DFT results

Calculations on Li substituting for Cu (LiCu) in La2Pd3CuAl4 intermetallic (space group P-4m2, No. 115) (1 out of 4) with MACE-MPA-0 (machine-learned potential) yield a substitution energy of 0.3 eV.
With PET-OMat-S (machine-learned potential), we obtain for Fe substituting for Ir (FeIr) in TiIrCoAl intermetallic (space group F-43m, No. 216) (1 out of 8) a substitution energy of 1.1 eV.
Calculations on Br substituting for Se (BrSe) (site 4 of 4) in Zr3S2Se4 (space group P3m1, No. 156) (1 out of 16) with LDA (remark: doubtful: it includes the strain energy of another functional's geometry) yield a substitution energy of -0.7 eV.
Calculations on Hf substituting for Zr in Zr2S (space group P63/mmc) (1 in 16) with OFR2 (remark: doubtful: it includes the strain energy of another functional's geometry) yield a substitution energy of 0.1 eV.
With r²SCAN, we obtain for Fe substituting for Cr (FeCr) in CrCuAl2 intermetallic (space group P4/mmm, No. 123) (1 out of 8) (remark: doubtful) a substitution energy of -0.3 eV.
Calculations on In substituting for Zn (InZn) in BaPtZn intermetallic (space group P63/mmc, No. 194) (1 out of 12) with optB88-vdW (remark: doubtful: it includes the strain energy of another functional's geometry) yield a substitution energy of 0.3 eV.
With HSE, we obtain for P substituting for S (PS) (next to 1 Ti and 2 Zr) in a sheet of zirconium titanium sulfide (Zr3TiS8) (1 out of 24) (remark: doubtful: it includes the strain energy of another functional's geometry) a substitution energy of 3.0 eV.
Calculations on S substituting for Br in Cs4Cl3Br (space group Pm-3m) (1 in 4) with GGA-PBEsol yield a substitution energy of 3.2 eV.
With r²SCAN, we obtain for Al substituting for Co (AlCo) in B2 CoSi (1 out of 16) a substitution energy of 3.6 eV.
With LDA, we obtain for Sn substituting for Zn (SnZn) in zincblende ZnS (space group F-43m, No. 216) (1 out of 16) (remark: doubtful: it includes the strain energy of another functional's geometry) a substitution energy of 2.3 eV.
Calculations on Al substituting for Si (AlSi) in titanium tantalum silicide (TiTa2Si2) (space group P4/mbm, No. 127) (1 out of 12) with HSE yield a substitution energy of 0.9 eV.
With HSE, we obtain for Pb substituting for Sb (PbSb) in gold indium tin antimonide (Au2In2SnSb) (space group P-4m2, No. 115) (1 out of 4) a substitution energy of -0.1 eV.
With HSE, we obtain for B substituting for Se (BSe) in rocksalt ScSe (1 out of 16) (remark: doubtful) a substitution energy of 0.9 eV.
Calculations on Sb substituting for Te (SbTe) (site 2 of 2) in Ba4SeTe3 (space group Pmmm, No. 47) (1 out of 12) with GGA-PBEsol yield a substitution energy of 2.5 eV.
Calculations on Ge substituting for Ga (site 1 of 2) in Sc3GaO6 (space group R-3) (1 in 4) with r²SCAN yield a substitution energy of 3.1 eV.
Calculations on Sc substituting for Ti (ScTi) in Ti3Ir2Sn3 intermetallic (space group P-62m, No. 189) (1 out of 9) with GGA-PBEsol yield a substitution energy of -0.4 eV.
With LDA, we obtain for Se substituting for O (site 3 of 4) in La3AlO6 (space group Cmc21) (1 in 24) (remark: doubtful: it includes the strain energy of another functional's geometry) a substitution energy of 4.3 eV.
With BEEF-vdW, we obtain for Zr substituting for Hf (ZrHf) (14-fold site) in hafnium oxide (Hf4O) (space group C2/c, No. 15) (1 out of 24) a substitution energy of 0.0 eV.
With r²SCAN+SOC, we obtain for Na substituting for Ta (site 1 of 2) in 6R-TaSe2 (space group R3m) (1 in 8) (remark: doubtful: it includes the strain energy of another functional's geometry) a substitution energy of 1.7 eV.
Calculations on In substituting for Pb (InPb) (next to 3 S and 3 Te) in Pb7S2Te5 (space group P-1, No. 2) (1 out of 14) with GGA-PBEsol yield a substitution energy of 0.5 eV.
Calculations on Al substituting for Bi (site 2 of 2) in Bi3Se4 (space group R-3m) (1 in 12) with SevenNet-0 (machine-learned potential) (remark: doubtful: it includes the strain energy of another functional's geometry) yield a substitution energy of -0.7 eV.
Calculations on Hg substituting for Ga (HgGa) (site 2 of 3) in indium gallium antimonide (In2Ga5Sb7) (space group I-4m2, No. 119) (1 out of 10) with SevenNet-l3i5 (machine-learned potential) yield a substitution energy of 0.2 eV.
Calculations on Au substituting for Cu (AuCu) in wurtz-stannite MgCu2SiSe4 (1 out of 8) with PET-OMat-S (machine-learned potential) yield a substitution energy of 0.5 eV.
With HSE06+D3(BJ), we obtain for P substituting for Se (PSe) in Te2Se (space group R3m, No. 160) (1 out of 16) (remark: doubtful: it includes the strain energy of another functional's geometry) a substitution energy of 1.4 eV.
Calculations on Ta substituting for Zr (TaZr) in Zr2Ni2GeSb (space group Fdd2, No. 43) (1 out of 8) with GGA-PBEsol yield a substitution energy of 2.0 eV.
With MACE-MPA-0 (machine-learned potential), we obtain for Ge substituting for Ir in L10 VIr (space group P4/mmm) (1 in 16) a substitution energy of 0.7 eV.
Calculations on Ti substituting for Sb (TiSb) in SbFeO2F2 (space group C2/c, No. 15) (1 out of 6) with r²SCAN yield a substitution energy of -3.6 eV.
Calculations on Al substituting for Ga (AlGa) in Ti3Zn2Ga intermetallic (space group C2/m, No. 12) (1 out of 6) with HSE yield a substitution energy of 0.3 eV.
Calculations on Co substituting for Fe (CoFe) in FeZn6 intermetallic (space group Fm-3m, No. 225) (1 out of 4) with PET-OMat-S (machine-learned potential) yield a substitution energy of -0.2 eV.
With r²SCAN+D3(BJ)-ATM, we obtain for Sb substituting for Cd (SbCd) (site 2 of 2) in cadmium mercury telluride (Cd3HgTe4) (space group I-42m, No. 121) (1 out of 15) (remark: doubtful) a substitution energy of 2.6 eV.
Calculations on Cd substituting for In (CdIn) in InGaAsSb (space group P3m1, No. 156) (1 out of 9) with r²SCAN yield a substitution energy of 0.6 eV.
Calculations on Ti substituting for Zr (TiZr) (9-fold site) in Zr3Ga5 intermetallic (space group Cmcm, No. 63) (1 out of 12) with HSE yield a substitution energy of 0.6 eV.